DFT results

At the PBEsol level, CuMgAs [P4/nmm, tetragonal] shows a unit-cell parameter a of 3.958 Å, a length of lattice vector c of 6.245 Å, a mass per unit volume of 5.525 g/cm3, a mean NN distance of 2.577 Å and a closest atom–atom distance of 2.532 Å. Experimentally, CuMgAs (P4/nmm) has a = 3.95, c = 6.22 Å (Cu2Sb type).

According to r2SCAN, a neutral Si vacancy (site 2 of 2) in SnSi2Ge3 [P3m1] (24-atom cell, from the pure elements) has an E_form of 2.52 eV.

At the PBE level, MnCoPd3Pt3 [P-4m2] shows a density of states within about 0.4 eV of the Fermi energy of 1.119 states/eV per atom, a spin polarization P close to the Fermi level of -26.42 % and a max. atomic spin moment m_s of 3.635 μ_B.

According to PBE, the (001) Ta3Ge5Si surface [C2, monoclinic] (thickness t = 13.5 Å) has an electron work function of 4.46 eV.

At the r2SCAN level, the (0001) Zr2HfS6 surface [P-3m1, trigonal] (thickness t = 8.7 Å) shows a mean NN distance of 2.565 Å, a slab thickness d between the centres of the outermost atoms of 7.589 Å and a closest atom–atom distance of 2.478 Å.

At the PW91 level, an isolated sheet of Hf4S4Te3Se (remark: doubtful: it includes the strain energy of another functional's geometry) shows a mixing enthalpy ΔH_mix with respect to HfSSe and HfSTe in the same 2D structure of 2.183 meV atom⁻¹.

According to GFN1-xTB (tight binding), TaNbW2S8 [Pmm2] has a density of states within about 0.4 eV of the Fermi energy of 0.448 states/eV per atom.

According to revPBE+D3(BJ), InTe [Fm-3m, cubic] has a density of states within about 0.2 eV of the Fermi energy of 0.462 states/eV per atom.

At the MACE-MPA-0 (machine-learned potential) level, In2BiTe3 [P-3m1] shows a bulk modulus B of 33 GPa.

According to r2SCAN, Pd_Co in Al2CoRu [R-3m, rhombohedral] (substitution level 1/8) has a density of states within about 0.4 eV of the Fermi energy of 0.417 states/eV per atom.

According to r2SCAN, the (001) Sn4Ge3 surface [C2/m, monoclinic] (thickness t = 6.2 Å) (remark: doubtful) has a density of states within about 0.2 eV of the Fermi energy of 0.285 states/eV per atom.

At the PBEsol level, the (110) surface of zinc-blende GaN [F-43m] (7.9 Å film) shows a calculated E_gap of 1.54 eV. In experiments on bulk GaN (zincblende, F-43m), the band gap is 3.3 eV (0 K, direct).

At the AM05 level, Vac_Nb^× (site 1 of 2) in Nb2TaK3O9 [P4mm, tetragonal] (30-atom supercell, elemental reference states) (remark: doubtful: it includes the strain energy of another functional's geometry) shows an E_form of 16.78 eV.

At the PBEsol level, a neutral Cu vacancy in CaCuO2 [P4/mmm] (32-atom cell) shows a mean outward relaxation of the nearest neighbours around the defect of 0.106 Å and a max. displacement of host atoms of 0.128 Å.

At the PBEsol level, GeSi3 [Cmcm] shows a calculated E_gap of 0.37 eV.

At the LDA level, the (0001) Y2O3 surface [R-3c, rhombohedral] (thickness t = 7.6 Å) shows an electron affinity χ of 1.09 eV. In experiments on Y2O3 (Ia-3), the electron affinity is 1.84 eV.